DFT results

Crystal & Case & Method & Remark & Bader charge of H [e] & Rough partial volume of H [Å³] & Largest displacement of a host atom (one of Pd) [Å] \\
\hline
an extra H atom in amorphous Pd78Cu6Si16 & in one cell, at the most stable site, with nearby atoms Pd 1.81, Pd 1.83, Pd 1.86, Pd 2.23 Å away & r²SCAN & a lowest site has an imaginary mode, so a lower one may exist; a learned potential made the glass & -0.07 & 2.4 & 0.05 \\